First-principles data

## ScMg2Rh4In [P4/mmm]
DFT-r2SCAN results
shear modulus: 72.3 GPa
Young's modulus (Y): 186 GPa
Poisson ratio: 0.29
density: 8.27 g/cm³
inverse volume compressibility: 147 GPa
Ranganathan–Ostoja-Starzewski anisotropy index: 0.07

## PdFeAs [P2_1/m, No. 11]
DFT-r2SCAN results
shear modulus: 32.3 GPa
Young's modulus (Y): 89.4 GPa
Poisson ratio: 0.38
density: 8.97 g/cm³
inverse volume compressibility: 127 GPa
Ranganathan–Ostoja-Starzewski anisotropy index: 0.96

## Mn3Mg2O8 [P6_3mc, No. 186]
r2SCAN+U results
shear modulus: 74.0 GPa
Young's modulus (Y): 192 GPa
Poisson ratio: 0.30
density: 4.28 g/cm³
inverse volume compressibility: 152 GPa
Ranganathan–Ostoja-Starzewski anisotropy index: 0.59

## YRh4Si2 [Pnma]
DFT-r2SCAN results
shear modulus: 74.2 GPa
Young's modulus (Y): 198 GPa
Poisson ratio: 0.33
density: 8.93 g/cm³
inverse volume compressibility: 195 GPa
Ranganathan–Ostoja-Starzewski anisotropy index: 0.41

## Pd5YSi [P4/mmm, No. 123]
DFT-r2SCAN results
shear modulus: 60.1 GPa
Young's modulus (Y): 160 GPa
Poisson ratio: 0.33
density: 9.44 g/cm³
inverse volume compressibility: 154 GPa
Ranganathan–Ostoja-Starzewski anisotropy index: 0.48

## BaNiSe2O6 [C2/c, No. 15]
r2SCAN+U results
shear modulus: 23.3 GPa
Young's modulus (Y): 60.1 GPa
Poisson ratio: 0.29
density: 4.65 g/cm³
inverse volume compressibility: 40.4 GPa
Ranganathan–Ostoja-Starzewski anisotropy index: 1.3

## Cd4CsP3 [P4/mmm, No. 123]
r2SCAN+rVV10 results
shear modulus: 20.1 GPa
Young's modulus (Y): 50.9 GPa
Poisson ratio: 0.27
density: 5.47 g/cm³
inverse volume compressibility: 34.7 GPa
Ranganathan–Ostoja-Starzewski anisotropy index: 0.65

## Ni4Y3 [Immm, No. 71]
DFT-r2SCAN results
shear modulus: 30.2 GPa
Young's modulus (Y): 81.5 GPa
Poisson ratio: 0.35
density: 6.33 g/cm³
inverse volume compressibility: 90.6 GPa
Ranganathan–Ostoja-Starzewski anisotropy index: 0.20

## InAgSiSe4 [I-4, No. 82]
r2SCAN+rVV10 results
shear modulus: 13.4 GPa
Young's modulus (Y): 35.6 GPa
Poisson ratio: 0.33
density: 5.01 g/cm³
inverse volume compressibility: 33.8 GPa
Ranganathan–Ostoja-Starzewski anisotropy index: 1.4

## Ca2MnO4 (dicalcium manganate) [I4/mmm, No. 139]
r2SCAN+U results
shear modulus: 98.9 GPa
Young's modulus (Y): 246 GPa
Poisson ratio: 0.24
density: 4.11 g/cm³
inverse volume compressibility: 159 GPa
Ranganathan–Ostoja-Starzewski anisotropy index: 0.07
experimental value: density = 4.067 g/cm³ (K2NiF4 type, powder, 298 K, from measured lattice constants, X-ray density)

## NiIrSbO6 [P42nm]
r2SCAN+U results
shear modulus: 103 GPa
Young's modulus (Y): 267 GPa
Poisson ratio: 0.29
density: 7.97 g/cm³
inverse volume compressibility: 212 GPa
Ranganathan–Ostoja-Starzewski anisotropy index: 1.5

## SnInMg4 [P4/mmm, No. 123]
DFT-r2SCAN results
shear modulus: 25.7 GPa
Young's modulus (Y): 64.1 GPa
Poisson ratio: 0.25
density: 3.53 g/cm³
inverse volume compressibility: 42.4 GPa
Ranganathan–Ostoja-Starzewski anisotropy index: 0.24